Calculated properties

monoclinic Ca2CuAuN (P21/m) was studied in r²SCAN, where its average imaginary part of the interband relative permittivity (800–2500 nm) equals 7.0.
monoclinic PtTe2Se2 (C2/m) was studied in r²SCAN+rVV10, where its average imaginary part of the interband relative permittivity (800–2500 nm) equals 15.
orthorhombic CaZnSn (Pnma) was studied in r²SCAN, where its average imaginary part of the interband relative permittivity (800–2500 nm) equals 15.
rhombohedral YCuAl2 (R-3m) was studied in r²SCAN, where its average imaginary part of the interband relative permittivity (800–2500 nm) equals 34.
hexagonal La2NiP2 (P63/mmc) was studied in r²SCAN, where its average imaginary part of the interband relative permittivity (800–2500 nm) equals 11.
Within r²SCAN, tetragonal Ti2PdPt9 (P4/mmm) is found to have an average imaginary part of the interband relative permittivity (800–2500 nm) of 53.
Within r²SCAN, monoclinic Y6Ge2AsS3 (C2/m) is found to have an average imaginary part of the interband relative permittivity (800–2500 nm) of 5.6.
Within r²SCAN, tetragonal Hf4IrAu (P4/mmm) is found to have an average imaginary part of the interband relative permittivity (800–2500 nm) of 36.
orthorhombic YAlSi (Cmcm) was studied in r²SCAN, where its average imaginary part of the interband relative permittivity (800–2500 nm) equals 24.
tetragonal Sr4GaSb4 (P42/nmc) was studied in r²SCAN+rVV10, where its average imaginary part of the interband relative permittivity (800–2500 nm) equals 6.5.
Within r²SCAN, orthorhombic Tm5Si2Sb2 (Cmce) is found to have an average imaginary part of the interband relative permittivity (800–2500 nm) of 17.
monoclinic Sc2Ru3Al2 (C2/m) was studied in r²SCAN, where its average imaginary part of the interband relative permittivity (800–2500 nm) equals 36.